First-principles data

Compound	Symmetry	Theory	Shear modulus (Hill average) [GPa]	Young's modulus (Hill average) [GPa]	Elastic constant C11 [GPa]	Elastic constant C12 [GPa]	Elastic constant C13 [GPa]	Elastic constant C33 [GPa]
ZrTi₃CrN₅	I4mm	MACE-MPA-0 (machine-learned potential)	124.2	318.4	423.1	197.4	126.7	445.6